When a PKA on the N sublattice of cubic BN (boron nitride) [#216] (one 29.7 eV recoil event along [1 0.08 0.09] in a 184-atom cell at 0 K, 4-fold coordinated by B, launched 55° from the vector to a bonded neighbour, initial line of flight passing 0.5 Å from the N atom 3.6 Å ahead) is calculated with PBEsol on r2SCAN geometries (remark: not checked against measurements), the stored energy E_stored of the displacement damage after structural relaxation is 14.84 eV.